{"formula": "CrMn3Te8", "sg": "R-3m", "case": "nanosheet, 1 layer", "xc": "PBEsol+DMFT", "largest persistent d-electron local moment in the paramagnet [Bohr magnetons]": 3.245, "max. instantaneous d moment [Bohr magnetons]": 3.478}
{"formula": "TiNiGe half-Heusler", "xc": "DFT-HSE06", "incompressibility [GPa]": 164}
{"formula": "HfZrAsP", "sg": "R3m", "case": "neutral Zr monovacancy, 28-atom cell, from the pure elements", "xc": "PET-MAD-S 1.6 (machine-learned potential)", "formation enthalpy [eV]": 3.23}
{"formula": "Nb2GaB", "sg": "P63/mmc", "xc": "DFT-r2SCAN", "volume per atom [A^3/atom]": 15.1}